Task: estimate the r²SCAN result for Sc6CN2(1 0 0) (space group C2/m).
Answer: adsorption energy of intact H2 (r²SCAN) -0.10 eV

Q: What does r²SCAN give for the (102) surface of chalcopyrite BeSiAs2 (space group I-42d)?
A: The adsorption energy of intact H2 (r²SCAN) is -0.07 eV.

Q: What does r²SCAN give for the (0001) surface of Mg2GaCr3S8 (space group R-3m)?
A: The adsorption energy of intact H2 (r²SCAN) is -0.15 eV.

Q: What does r²SCAN give for Mg2ZrO4(1 1 0) (space group P4122)?
A: The adsorption energy of intact H2 (r²SCAN) is -0.12 eV.

Q: What does r²SCAN give for CdInAsS(11-20) (space group R3m)?
A: The adsorption energy of intact H2 (r²SCAN) is -0.05 eV.

Task: estimate the r²SCAN result for the (011) surface of Pb5O4(SO4) (space group P21/c).
Answer: adsorption energy of intact H2 (r²SCAN) -0.06 eV

Task: estimate the r²SCAN result for the (113) surface of Fe5Ni7 (space group P4/mmm).
Answer: adsorption energy of intact H2 (r²SCAN) -0.39 eV

Task: estimate the r²SCAN result for the (10-10) surface of Dy3Hg5Tl (space group P63/mcm).
Answer: adsorption energy of intact H2 (r²SCAN) -0.24 eV